CCCCC on Al/Co-terminated CoAl(110) with 3.3 preadsorbed I atoms/nm², 0.91 nm² cell | rev-vdW-DF2 | net charge of the adsorbed species by Bader analysis -2.61 e | ΔΦ (after minus before adsorption) 0.13 eV | highest adsorbate normal-mode frequency (harmonic approximation) 1754 cm⁻¹
CoCl2 adsorbed on Co/Si-terminated CoSi(100) precovered with 15.4 H per nm², 1.17 nm² cell | rev-vdW-DF2 | net charge of the adsorbed species by Bader analysis -0.79 e | ΔΦ (after minus before adsorption) 0.80 eV | highest adsorbate normal-mode frequency (harmonic approximation) 375 cm⁻¹
WF6 on F/H-terminated AlN(10-10) (one F atop every surface Al, one H atop every surface N), coverage 1.08 per nm², intact | r2SCAN+rVV10 | net charge of the adsorbed species by Bader partitioning -0.01 e | vacuum-level change caused by the adsorbate -0.31 eV
AlMe2(OiPr) adsorbed on amorphous Al2O3 with 7.2 F per nm², coverage 0.90 per nm², intact | r2SCAN+rVV10 (remark: one small patch, and a learned potential made the glass; the surface is metastable, as it has a lower form; a bond of the surface opens) | net charge of the adsorbed species by Bader partitioning 0.07 e | vacuum-level change caused by the adsorbate -0.53 eV
Hf(NEtMe)4 adsorbed on hydroxylated wurtzite ZnO(0001), with 5.6 bridging OH per nm², coverage 0.69 per nm², intact | r2SCAN+rVV10 (remark: the slab has an unscreened polarization field; a bond of the surface opens) | net charge of the adsorbed species by Bader partitioning 0.03 e | vacuum-level change caused by the adsorbate 1.11 eV
MeOH adsorbed on GaN(0001), with three Cl for every four top Ga atoms, coverage 0.95 per nm², intact | r2SCAN+rVV10 (remark: the slab has an unscreened polarization field; at best metastable, as a reacted form is lower in r2SCAN+rVV10) | net charge of the adsorbed species by Bader partitioning 0.02 e | vacuum-level change caused by the adsorbate -0.30 eV
CH3OH(ads) on Ir(211) precovered with cyclopentadienyl (Cp) groups at 1.6 per nm², 1.82 nm² cell | rev-vdW-DF2 | net charge of the adsorbed species by Bader analysis 0.05 e | ΔΦ (after minus before adsorption) -0.19 eV | highest adsorbate normal-mode frequency (harmonic approximation) 3296 cm⁻¹
atomic H adsorbed on Ru(10-15) precovered with 2.2 tmm per nm², 1.35 nm² cell, tmm: trimethylenemethane | rev-vdW-DF2 (remark: the layer rearranges into a lower form than its reference; the layer has a lower arrangement that the search missed; the search may have missed a lower arrangement of the layer) | net charge of the adsorbed species by Bader analysis -0.28 e | ΔΦ (after minus before adsorption) 0.07 eV | highest adsorbate normal-mode frequency (harmonic approximation) 1236 cm⁻¹